{"formula": "(0001)-oriented Nb10Ge6C surface", "sg": "No. 162", "xc": "r2SCAN", "surface energy [J/m2]": 1.77}
{"formula": "(01-12)-oriented PtFe7Se16 surface", "sg": "No. 148", "xc": "r2SCAN", "surface energy [J/m2]": 0.61}
{"formula": "(110)-oriented AuNb surface", "sg": "No. 129", "xc": "r2SCAN", "surface energy [J/m2]": 1.66}
{"formula": "(101)-oriented Al2CS surface", "sg": "No. 122", "xc": "r2SCAN", "remark": "may be polar", "surface energy [J/m2]": 1.83}
{"formula": "(100)-oriented W7Ti8Tl8TeO40F8 surface", "sg": "No. 5", "xc": "r2SCAN", "surface energy [J/m2]": 0.70}
{"formula": "(011)-oriented Ga9Ni2Ca3 surface", "sg": "No. 71", "case": "spin-restricted", "xc": "r2SCAN", "surface energy [J/m2]": 1.00}
{"formula": "(110)-oriented AlCuTeS surface", "sg": "No. 9", "xc": "r2SCAN", "surface energy [J/m2]": 0.43}
{"formula": "(001)-oriented RhNi2Ti surface", "sg": "No. 123", "xc": "r2SCAN", "surface energy [J/m2]": 2.63}
{"formula": "(101)-oriented GaCd2AgS4 surface", "sg": "No. 121", "xc": "r2SCAN", "surface energy [J/m2]": 0.49}
{"formula": "(001)-oriented SrLi2GeS4 surface", "sg": "No. 121", "xc": "r2SCAN", "surface energy [J/m2]": 0.58}
{"formula": "(112)-oriented Ni8Fe2Ge surface", "sg": "No. 12", "xc": "r2SCAN", "surface energy [J/m2]": 1.97}
{"formula": "spiroffite (Mn2Te3O8)", "case": "(111) surface plane", "xc": "r2SCAN+rVV10", "surface energy [J/m2]": 0.54}
{"formula": "(20-1)-oriented SnPdSe3 surface", "sg": "No. 12", "xc": "r2SCAN+rVV10", "surface energy [J/m2]": 0.17}
{"formula": "Sr2Mg7", "sg": "R-3m", "case": "(01-15) surface", "xc": "r2SCAN", "surface energy [J/m2]": 0.71}
{"formula": "(110)-oriented Ga2AuZr surface", "sg": "No. 123", "xc": "PBEsol", "surface energy [J/m2]": 1.61}
{"formula": "(110)-oriented CdSeO3 surface", "sg": "No. 62", "xc": "r2SCAN+rVV10", "surface energy [J/m2]": 0.65}
{"formula": "(1-10)-oriented In8CrP7F48 surface", "sg": "No. 1", "xc": "r2SCAN", "remark": "perhaps lowered by a distortion", "surface energy [J/m2]": 0.12}
{"formula": "(210)-oriented BeZnSi2N4 surface", "sg": "No. 7", "xc": "r2SCAN", "surface energy [J/m2]": 2.29}
{"formula": "(001)-oriented Co2Ge surface", "sg": "No. 62", "xc": "RPBE", "surface energy [J/m2]": 1.45}
{"formula": "(110)-oriented antifluorite Na2O surface", "xc": "r2SCAN", "surface energy [J/m2]": 0.60}
{"formula": "(411)-oriented Al8Ag surface", "sg": "No. 139", "xc": "r2SCAN", "surface energy [J/m2]": 0.97}
{"formula": "(01-12)-oriented Co12Mn5Y2 surface", "sg": "No. 166", "xc": "r2SCAN", "surface energy [J/m2]": 1.82}
{"formula": "(100)-oriented AlSc3C4 surface", "sg": "No. 71", "xc": "r2SCAN", "surface energy [J/m2]": 2.07}
{"formula": "(001)-oriented PtNd2O4 surface", "sg": "No. 139", "xc": "r2SCAN", "surface energy [J/m2]": 1.82}